| Compound | Symmetry | Functional | Remark | Result |
|---|---|---|---|---|
| monoclinic As₄LaRu₄Y | C2/m | MS2 | doubtful: it includes the strain energy of another functional's geometry | energy of formation -0.79 eV/atom |
| orthorhombic ordered Ti₀.₅Zr₀.₅WSi₂ | Pmm2 | SevenNet-l3i5 (machine-learned potential) | - | lowest optical phonon at the zone centre (negative if imaginary) 56.54 cm⁻¹ |